Simulation summary

[r²SCAN with HSE06 band edges] LiCuO in I4/mmm, Cu monovacancy (VCu) (remark: further charges may be stable): (0/-1) acceptor level above the valence band = 0.37 eV, (0/-1) acceptor level below the conduction band = 1.92 eV
[HSE06] Ba2TiSi2O8 in P4bm, Al on Ti's site: (0/-1) acceptor level above the valence band = 2.42 eV, (0/-1) acceptor level below the conduction band = 3.43 eV
[HSE06] perovskite BiRhO₃, O monovacancy (VO), crystallographic site 8d, x/a = 0.19, y/b = 0.54, z/c = 0.67: (0/-1) acceptor level above the valence band = 0.72 eV, (0/-1) acceptor level below the conduction band = 0.99 eV, (-1/-2) double acceptor level above the valence band = 1.67 eV, (-1/-2) double acceptor level below the conduction band = 0.04 eV
[r²SCAN with HSE06 band edges] alpha-AlF₃ in R3̄c, substitutional Si impurity at the Al site (SiAl): (+1/-1) transition level above the valence band = 8.79 eV, (+1/-1) transition level below the conduction band = 1.72 eV
[DD-RSH-CAM] anorthite (CaAl₂Si₂O₈) in P1̄, Al-on-Si antisite defect (AlSi), 2i position, fractional coordinates 0.4, 0.76, 0.45: (+1/0) donor level above the valence band = 1.93 eV, (+1/0) donor level below the conduction band = 7.54 eV, (0/-1) acceptor level above the valence band = 3.00 eV, (0/-1) acceptor level below the conduction band = 6.48 eV
[r²SCAN with HSE06 band edges] Ba₃(BO₃)As in P6₃/mmc, B monovacancy (VB) (remark: further charges may be stable): (-2/-3) triple acceptor level above the valence band = 1.11 eV, (-2/-3) triple acceptor level below the conduction band = 1.18 eV
[HSE06] CaO₂ in C2/c, substitutional F impurity at the O site (FO): (+1/0) donor level above the valence band = 1.39 eV, (+1/0) donor level below the conduction band = 3.91 eV, (0/-1) acceptor level above the valence band = 1.94 eV, (0/-1) acceptor level below the conduction band = 3.36 eV
[HSE06] CaGa₂Se₄ in I422, Ga-on-Ca antisite defect (GaCa) (remark: further charges may be stable): (+1/-1) transition level above the valence band = 0.98 eV, (+1/-1) transition level below the conduction band = 1.65 eV
[r2SCAN] alpha-quartz SiO2 in P3221, B on Si's site next to Mg on Si's site (remark: B_Si–Mg_Si(-3) may not be converged): (-2/-3) triple acceptor level above the valence band = 4.49 eV
[HSE06] Ba₂Mg(BO₃)₂ in R3̄m, O monovacancy (VO): (+2/+1) double donor level above the valence band = 2.69 eV, (+2/+1) double donor level below the conduction band = 3.92 eV, (+1/0) donor level above the valence band = 3.24 eV, (+1/0) donor level below the conduction band = 3.37 eV, (0/-1) acceptor level above the valence band = 5.11 eV, (0/-1) acceptor level below the conduction band = 1.49 eV
[r²SCAN with HSE06 band edges] CuZn2AlSe4 in I-42m, Pm on Cu's site (remark: 4f levels left out): (+2/+1) double donor level above the valence band = 1.71 eV, (+2/+1) double donor level below the conduction band = 0.53 eV
[r²SCAN with HSE06 band edges] Ag2BiSbSe4 in Imma, Sr on Ag's site, site 4a at 0 0 0 (remark: further charges may be stable): (+1/0) donor level above the valence band = 0.66 eV, (+1/0) donor level below the conduction band = 0.00 eV
[r²SCAN with HSE06 band edges] Cu₂CdGeSe₂S₂ in C2, substitutional N impurity at the S site (NS): (0/-1) acceptor level above the valence band = 0.08 eV, (0/-1) acceptor level below the conduction band = 1.12 eV
[r²SCAN with HSE06 band edges] CaMg₃SiN₄ in I4₁/a, substitutional Li impurity at the Ca site (LiCa) (remark: further charges may be stable): (0/-1) acceptor level above the valence band = 0.70 eV, (0/-1) acceptor level below the conduction band = 3.01 eV
[HSE06] CuTiPSe₅ in P1̄, Ti monovacancy (VTi), 2i position, fractional coordinates 0.23, 0.5, 0.5 (remark: further charges may be stable): (+2/+1) double donor level above the valence band = 0.08 eV, (+2/+1) double donor level below the conduction band = 0.86 eV, (+1/0) donor level above the valence band = 0.28 eV, (+1/0) donor level below the conduction band = 0.66 eV, (0/-2) transition level above the valence band = 0.67 eV, (0/-2) transition level below the conduction band = 0.26 eV
[HSE06] luzonite-type In₀.₂₅Ga₀.₇₅N, substitutional Si impurity at the Ga site (SiGa) (remark: further charges may be stable): (+1/0) donor level above the valence band = 2.13 eV, (+1/0) donor level below the conduction band = 0.02 eV